With BLYP, we obtain for CaYPt4Zn2 (space group P-6m2) a density of states within about 0.2 eV of the Fermi level of 0.394 states/eV per atom.
With PBEsol, we obtain for ScPdCuGe2 (space group No. 119) (biaxially strained by -2.4% in the (001) plane) a density of states within about 0.2 eV of the Fermi level of 0.379 states/eV per atom, an energy relative to the unstrained cell of 9.221 meV/atom and a mean in-plane stress, positive in tension of -3.943 GPa.
Calculations on Au2HgTe2 (space group No. 59) with AM05 (remark: doubtful) yield a density of states within about 0.2 eV of the Fermi level of 0.397 states/eV per atom.
Calculations on CaAuSb (space group No. 186) (+2.4% strain along the [1-100] axis, no transverse cell relaxation) with HSE06 yield a density of states within about 0.2 eV of the Fermi level of 0.017 states/eV per atom, an energy relative to the unstrained cell of 5.870 meV/atom and a uniaxial stress, positive in tension of 3.026 GPa.
Calculations on ScBiS (space group P4/nmm) with HSE06 yield a density of states within about 0.2 eV of the Fermi level of 0.059 states/eV per atom.
With HSE06, we obtain for Sc3S4 (space group No. 139) (+1.6% biaxial (100) strain at constant perpendicular cell length) a density of states within about 0.2 eV of the Fermi level of 0.228 states/eV per atom, an energy relative to the unstrained cell of 7.053 meV/atom and a mean in-plane stress, positive in tension of 3.418 GPa.
With SCAN, we obtain for IrCd2 (space group No. 225) a density of states within about 0.2 eV of the Fermi level of 0.458 states/eV per atom and a mean Fermi velocity of 5.875 10⁵ m/s.
Calculations on hafnium disilicide (space group No. 63) (lattice fixed to that of NbSi2) with r2SCAN yield a density of states within about 0.2 eV of the Fermi level of 0.183 states/eV per atom.